Computed values

K2FeRuO6 (R3m), -1% uniaxial strain along [0001] / r²SCAN / net magnetization: 0.2 Bohr magnetons per atom
Ge4SeTe3 (Pm, #6), uniaxial strain ∥ [100]: +0.8% / LDA / cell volume per atom: 25 Å³ per atom
PbSi4O9 (C2, #5) / r2SCAN+rVV10 / E_form: -2.8 eV per atom
Fe2PtNi5 (Cmmm, #65), (001) plane strained biaxially by +1.5%, remaining dimensions unchanged / GGA-PBEsol / calculated band gap: 0.0 eV